## NaCu3Se2 (P-3m1)
PET-OMAD-S (machine-learned potential) results
remark: without LO-TO splitting
top optical phonon: 346 cm-1

## ZrNbMo2Ge2 (P4mm)
PET-OMAD-S (machine-learned potential) results
remark: without LO-TO splitting
top optical phonon: 263 cm-1

## tetragonal BaN2Zr (P4/nmm, No. 129)
DFT (r2SCAN) results
remark: without LO-TO splitting
top optical phonon: 713 cm-1

## tetragonal Ca2FInO3 (P4/nmm, No. 129)
DFT (r2SCAN) results
remark: without LO-TO splitting
top optical phonon: 702 cm-1

## cubic nickel disilicide (NiSi2) (Fm-3m, No. 225)
CHGNet 0.3.0 (machine-learned potential) results
remark: without LO-TO splitting
top optical phonon: 62 cm-1

## Ba4H4At3Cl (I4mm)
DFT (r2SCAN) results
remark: without LO-TO splitting
top optical phonon: 918 cm-1

## orthorhombic Cd4SnTe5 (Immm, No. 71)
DFT (LDA) results
remark: without LO-TO splitting
top optical phonon: 132 cm-1

## rhombohedral CHf2S (R3m, No. 160)
DFT (PBEsol) results
remark: without LO-TO splitting
top optical phonon: 604 cm-1

## tetragonal Cd4Sr (I4/mmm, No. 139), at the lattice parameters of SrIn4
PET-MAD-S 1.6 (machine-learned potential) results
remark: without LO-TO splitting
top optical phonon: 123 cm-1

## rhombohedral Al3BGaP5 (R3m, No. 160), at the lattice parameters of GaAl3BAs5
DFT (r2SCAN) results
remark: without LO-TO splitting
top optical phonon: 665 cm-1

## rhombohedral As3Ga2In2N (R3m, No. 160)
PET-OMat-S (machine-learned potential) results
remark: without LO-TO splitting
top optical phonon: 482 cm-1

## Ag2HgSiSeTe3 (Cm)
hybrid DFT (HSE06) results
remark: without LO-TO splitting
top optical phonon: 410 cm-1

## monoclinic ClN2Sr2 (C2/c, No. 15), (001) in-plane biaxial strain of -1%
MACE-MPA-0 (machine-learned potential) results
remark: without LO-TO splitting
top optical phonon: 1270 cm-1

## cubic discandium carbide (Sc2C) (Fd-3m, No. 227)
PET-OMAD-S (machine-learned potential) results
remark: without LO-TO splitting
top optical phonon: 567 cm-1

## rhombohedral Cu3Se3TaTe (R3m, No. 160)
DFT (r2SCAN) results
remark: without LO-TO splitting
top optical phonon: 278 cm-1

## tetragonal PdRuSi2 (P4/mmm, No. 123)
SG4 results
remark: without LO-TO splitting
top optical phonon: 409 cm-1